When BaPdZn in P$\bar{6}$m2 is calculated with r2SCAN, the principal component of the electric field gradient at the barium site is -7.44 ×10²¹ V/m², the barium electric field gradient (EFG) asymmetry parameter is 0.00, the Ba quadrupolar coupling magnitude is 42.5 MHz, the Ba NQR frequency ν$_{NQR}$ (highest line) is 21.2 MHz, the principal component of the electric field gradient at the palladium site is 6.18 ×10²¹ V/m² and the palladium electric field gradient (EFG) asymmetry parameter is 0.00.
When CaTaNb$_2$O$_8$ in Cmmm is calculated with r2SCAN, the R at λ = 450 nm is 17 %, the R at λ = 550 nm is 15 %, the R at λ = 633 nm is 12 % and the R at λ = 650 nm is 12 %.
We ran r2SCAN+U on Ba$_2$Nd$_2$Cu$_2$Ti$_2$O$_{11}$ in P4/mmm and found that its Bader volume averaged over Ba sites is 21.7 Å³, its Bader volume averaged over Nd sites is 15.6 Å³, its Bader volume averaged over Cu sites is 9.9 Å³, its Bader volume averaged over Ti sites is 6.6 Å³ and its Bader volume averaged over O sites is 12.2 Å³.
We ran HSE06 on CuCdPtO$_4$ in Imma and found that its largest sphere-integrated Cu moment magnitude is 0.74 μB and its largest sphere-integrated O moment magnitude is 0.12 μB.
We ran r2SCAN on NiCu3 in C2/m and found that its σ$_{abs}$/V for a small spherical nanoparticle in water at λ = 400–700 nm is 19 μm²/μm³ and its σ$_{abs}$/V for a small spherical nanoparticle in water at λ = 700–1350 nm is 4.3 μm²/μm³.
When CsRbCoCl4 in P21/m is calculated with r2SCAN+U+rVV10, the net spin moment is 0.00 μ_B/atom.
When SeAtBr in P1 is calculated with r2SCAN+rVV10, the average Bader charge of Se is 0.09 e, the average Bader charge of At is 0.24 e and the average Bader charge of Br is -0.33 e.
When Ti5TaSn2 in I4/mmm is calculated with r2SCAN, the net spin moment is 0.16 μ_B/atom.